Calculated properties

Formula  Space group  Functional  Mean ε2 of the transitions between bands from 800 to 2500 nm  Mean absorption of a small sphere in water from 700 to 1350 nm [μm² per μm³]  Mean absorption of a small sphere in water from 400 to 700 nm [μm² per μm³]
BaCa2LaIr  No. 123  r²SCAN  31.1  7.2  31.1
MgPtSi  No. 62  r²SCAN  39.0  4.3  21.5
Pb2Bi7Se  No. 160  r2SCAN+rVV10  63.2  2.3  10.8
Nb5Se4  No. 87  r²SCAN  38.1  5.9  15.3
CuAl6Ge2  No. 189  r²SCAN  75.5  2.3  6.3
In2GeTe3  No. 71  r²SCAN  24.4  5.5  10.7
hexagonal Pd2Ge  P-62m  r²SCAN  20.2  5.9  15.0
Th6IrS4  Cmcm  r²SCAN  46.9  4.2  29.4